rock salt AlN with Ca on 4.17% of the cation sites and Si on 4.17% of the cation sites, stress-free, one quasi-random Al44Ca2Si2N48 cell; r²SCAN+rVV10; volume per cation site 16.83 Å³
La-doped wurtzite Ga₀.₇₅Sc₀.₂₅N with La on 4.17% of cation sites, zero stress, one Ga₃₄Sc₁₂La₂N₄₈ special quasirandom structure (SQS); r²SCAN+rVV10; volume per cation site 24.67 Å³; lattice constant ratio (c/a) 1.581; mean dimensionless internal parameter, u 0.3853
wurtzite AlN with Mg on 25% of the cation sites and Ta on 12.5% of the cation sites, (0001) film at +1% biaxial strain, one quasi-random Al30Mg12Ta6N48 cell, lowest unconstrained path found for polarization reversal in 48 formula units; r²SCAN+rVV10; volume per cation site (TS) 23.21 Å³; c/a ratio at the saddle point 1.562; computed VBM–CBM gap (at the transition state) 2.01 eV
polar orthorhombic Hf₀.₅Zr₀.₅O₂ containing Ge on 3.12% of cation sites and uncompensated V_O on 3.12% of O sites, zero stress, single Zr₁₆Hf₁₅GeO₆₂ SQS cell, homogeneous polarization switching with polar and spacer layers interchanged; r²SCAN+rVV10 (remark: another path to the same state is lower); volume per cation site (TS) 36.42 Å³; computed VBM–CBM gap (at the transition state) 1.83 eV
tetragonal (P42/nmc) HfO2, clamped to the polar phase's (011) plane at 0% biaxial strain, in its own lowest orientation; r²SCAN+rVV10; volume per cation site 33.20 Å³; in-plane film stress, averaged over the two in-plane directions (tensile > 0) 1.4 GPa
planar-constrained hexagonal h-Al₀.₈₃Sc₀.₁₇N with 4.17% of the cations replaced by Y, zero stress, one Al₃₈Sc₈Y₂N₄₈ special quasirandom structure (SQS); r²SCAN+rVV10; volume per cation site 21.23 Å³; lattice constant ratio (c/a) 1.262
polar orthorhombic (Pca21) Hf0.5Zr0.5O2 with Zn on 3.12% of the cation sites and compensating vacancies on 1.56% of the O sites, stress-free, one quasi-random Zr16Hf15ZnO63 cell, uniform polarization reversal with oxygen crossing the cation planes, through Pbcm; r²SCAN+rVV10; volume per cation site (TS) 32.78 Å³; computed VBM–CBM gap (at the transition state) 3.74 eV
B-doped wurtzite GaN with B on 4.17% of cation sites, (0001) layer biaxially strained by +3%, one Ga₄₆B₂N₄₈ quasirandom cell, no configurational averaging; r²SCAN+rVV10; volume per cation site 23.08 Å³; lattice constant ratio (c/a) 1.559; mean dimensionless internal parameter, u 0.3832; in-plane film stress, averaged over the two in-plane directions (tensile > 0) 12.3 GPa
tetragonal (P42/nmc) Hf₀.₅Zr₀.₅O₂ co-doped with Y on 6.25% and Ce on 3.12% of the cation sites, with compensating vacancies on 1.56% of the O sites, zero stress, one Zr₁₅Hf₁₄Y₂CeO₆₃ special quasirandom structure (SQS); r²SCAN+rVV10; volume per cation site 33.67 Å³
polar Pca2₁ phase of HfO₂ with 3.12 cat.% Ba and compensating vacancies on 1.56% of O sites, (111) epitaxial film, +3% biaxial strain, alloy modeled by one Hf₃₁BaO₆₃ SQS, polarization reversal of 32 formula units along the lowest path found without constraints; r²SCAN+rVV10; volume per cation site (TS) 34.80 Å³; computed VBM–CBM gap (at the transition state) 4.68 eV
planar-constrained hexagonal h-GaN with 20.8% of the cations replaced by B, zero stress, one Ga₃₈B₁₀N₄₈ special quasirandom structure (SQS); r²SCAN+rVV10; volume per cation site 21.92 Å³; lattice constant ratio (c/a) 1.743
Al₀.₆₇Sc₀.₃₃N in the zinc blende structure with beryllium occupying 8.33% of the cation sites and oxygen 8.33% of the anion sites, zero stress, one Al₂₈Sc₁₆Be₄N₄₄O₄ special quasirandom structure (SQS); r²SCAN+rVV10; volume per cation site 22.89 Å³
polar Pca2₁ phase of ZrO₂ with 3.12 cat.% Ca and compensating vacancies on 1.56% of O sites, (001) epitaxial film, -1% biaxial strain, alloy modeled by one Zr₃₁CaO₆₃ SQS, polarization reversal of 32 formula units along the lowest path found without constraints; r²SCAN+rVV10; volume per cation site (TS) 33.59 Å³; computed VBM–CBM gap (at the transition state) 4.37 eV
wurtzite AlN with La on 8.33% of the cation sites, with the dopants filling whole columns along c, stress-free, Al44La4N48 cell, lowest unconstrained path found for polarization reversal in 48 formula units; r²SCAN+rVV10; volume per cation site (TS) 22.58 Å³; c/a ratio at the saddle point 1.633; computed VBM–CBM gap (at the transition state) 3.30 eV
layered hexagonal phase of GaN containing magnesium at 12.5% and silicon at 12.5% of the cation sites, constrained to stay flat, zero stress, one Ga₃₆Mg₆Si₆N₄₈ special quasirandom structure (SQS); r²SCAN+rVV10; volume per cation site 21.61 Å³; lattice constant ratio (c/a) 1.375
polar orthorhombic (Pca21) Hf0.5Zr0.5O2 with Y on 6.25% of the cation sites and compensating vacancies on 1.56% of the O sites, (001) film at +2% biaxial strain, one quasi-random Hf15Zr15Y2O63 cell, uniform polarization reversal with the polar and spacer layers swapping roles; r²SCAN+rVV10; volume per cation site (TS) 35.09 Å³; computed VBM–CBM gap (at the transition state) 3.80 eV
polar Pca2₁ phase of ZrO₂ with 9.38 cat.% Ca and compensating vacancies on 4.69% of O sites, zero stress, one Zr₂₉Ca₃O₆₁ special quasirandom structure (SQS); r²SCAN+rVV10 (remark: the polar phase is strongly distorted); volume per cation site 34.26 Å³; mean polar displacement of the anions from their fluorite sites 0.204 Å
polar Pca2₁ phase of ZrO₂ with 6.25 cat.% Lu and compensating vacancies on 1.56% of O sites, (111) layer biaxially strained by 0%, one Zr₃₀Lu₂O₆₃ quasirandom cell, no configurational averaging; r²SCAN+rVV10; volume per cation site 34.15 Å³; mean polar displacement of the anions from their fluorite sites 0.271 Å; in-plane film stress, averaged over the two in-plane directions (tensile > 0) 0.1 GPa
rock-salt phase of GaN containing 8.33 at.% Mg (cation basis) and 8.33 at.% O (anion basis), zero stress, one Ga₄₄Mg₄N₄₄O₄ special quasirandom structure (SQS); r²SCAN+rVV10; volume per cation site 18.73 Å³
layered hexagonal phase of ZnO containing lithium at 4.17% and indium at 4.17% of the cation sites, constrained to stay flat, zero stress, one Zn₄₄Li₂In₂O₄₈ special quasirandom structure (SQS); r²SCAN+rVV10; volume per cation site 22.60 Å³; lattice constant ratio (c/a) 1.301
polar Pca2₁ phase of ZrO₂ with 6.25 cat.% Sc and compensating vacancies on 1.56% of O sites, (001) thin film, in-plane biaxial strain 0%, one Zr₃₀Sc₂O₆₃ quasirandom supercell, homogeneous ferroelectric switching along the polar/spacer layer-exchange path; r²SCAN+rVV10; volume per cation site (TS) 33.91 Å³; computed VBM–CBM gap (at the transition state) 4.24 eV
wurtzite GaN with Zn on 16.7% of the cation sites and Zr on 16.7% of the cation sites, (0001) film at 0% biaxial strain, one quasi-random Ga32Zn8Zr8N48 cell; r²SCAN+rVV10; volume per cation site 24.09 Å³; lattice constant ratio (c/a) 1.596; mean dimensionless internal parameter, u 0.3826; in-plane film stress, averaged over the two in-plane directions (tensile > 0) 0.0 GPa
polar orthorhombic (Pca21) Hf0.5Zr0.5O2 with Ce on 6.25% of the cation sites, (111) film at +2% biaxial strain, one quasi-random Hf15Zr15Ce2O64 cell, lowest unconstrained path found for polarization reversal in 32 formula units; r²SCAN+rVV10 (remark: the saddle is unconfirmed); volume per cation site (TS) 34.40 Å³; computed VBM–CBM gap (at the transition state) 2.41 eV
wurtzite GaN with Sr on 8.33% of the cation sites and Zr on 8.33% of the cation sites, stress-free, one quasi-random Ga40Sr4Zr4N48 cell, uniform polarization reversal through the layered hexagonal structure; r²SCAN+rVV10; volume per cation site (TS) 24.04 Å³; c/a ratio at the saddle point 1.390; computed VBM–CBM gap (at the transition state) 1.46 eV
wurtzite Al0.75Sc0.25N with Y on 4.17% of the cation sites, stress-free, one quasi-random Al34Sc12Y2N48 cell, uniform polarization reversal through the layered hexagonal structure; r²SCAN+rVV10; volume per cation site (TS) 21.89 Å³; c/a ratio at the saddle point 1.274; computed VBM–CBM gap (at the transition state) 2.16 eV
rock-salt ZnO with 2.08% Ti substitution and 2.08% compensating cation vacancies (both per cation site), zero stress, one Zn₄₆TiO₄₈ special quasirandom structure (SQS); r²SCAN+rVV10; volume per cation site 19.24 Å³
polar o-phase ZrO₂ with Ce replacing 6.25% of the cations plane by plane, in adjacent cation planes normal to its b axis, zero stress, Zr₃₀Ce₂O₆₄ supercell, lowest-energy unconstrained polarization switching path found for 32 formula units; r²SCAN+rVV10; volume per cation site (TS) 34.39 Å³; computed VBM–CBM gap (at the transition state) 2.60 eV
polar Pca2₁ phase of Hf₀.₅Zr₀.₅O₂ with 3.12 cat.% Be and compensating vacancies on 1.56% of O sites, (111) layer biaxially strained by +2%, one Zr₁₆Hf₁₅BeO₆₃ quasirandom cell, no configurational averaging; r²SCAN+rVV10; volume per cation site 34.27 Å³; mean polar displacement of the anions from their fluorite sites 0.204 Å; in-plane film stress, averaged over the two in-plane directions (tensile > 0) 5.9 GPa
tetragonal (P42/nmc) Hf₀.₅Zr₀.₅O₂ co-doped with Gd on 6.25% and Ti on 3.12% of the cation sites, with compensating vacancies on 1.56% of the O sites, zero stress, one Zr₁₅Hf₁₄Gd₂TiO₆₃ special quasirandom structure (SQS); r²SCAN+rVV10; volume per cation site 33.43 Å³
La-doped wurtzite Al₀.₆₇Sc₀.₃₃N with La on 16.7% of cation sites, (0001) layer biaxially strained by -2%, one Al₂₄Sc₁₆La₈N₄₈ quasirandom cell, no configurational averaging; r²SCAN+rVV10; volume per cation site 25.62 Å³; lattice constant ratio (c/a) 1.576; mean dimensionless internal parameter, u 0.3899; in-plane film stress, averaged over the two in-plane directions (tensile > 0) -4.2 GPa
polar Pca2₁ phase of ZrO₂ with 3.12 cat.% Sr and compensating vacancies on 1.56% of O sites, (111) layer biaxially strained by -1%, one Zr₃₁SrO₆₃ quasirandom cell, no configurational averaging; r²SCAN+rVV10; volume per cation site 33.76 Å³; mean polar displacement of the anions from their fluorite sites 0.290 Å; in-plane film stress, averaged over the two in-plane directions (tensile > 0) -3.7 GPa
wurtzite GaN with Sc on 33.3% of the cation sites, (0001) film at +1% biaxial strain, one quasi-random Ga32Sc16N48 cell, lowest unconstrained path found for polarization reversal in 48 formula units; r²SCAN+rVV10; volume per cation site (TS) 24.90 Å³; c/a ratio at the saddle point 1.554; computed VBM–CBM gap (at the transition state) 2.52 eV